Calculated properties

optB86b-vdW on r2SCAN geometries run on ditantalum nitride (P-31m), interstitial gallium diffusion (remark: not checked against measurements) finished: Em in the (001) plane = 1.55 eV, 3D migration barrier = 3.00 eV, dissolution energy of Ga at the rate-limiting saddle point (reference: bulk gallium) = 6.91 eV, energy of the true interstitial relative to the lowest-energy configuration, in which it occupies a host site = 0.25 eV, interstitial migration energy Em along a path that never takes a substitutional site = 1.30 eV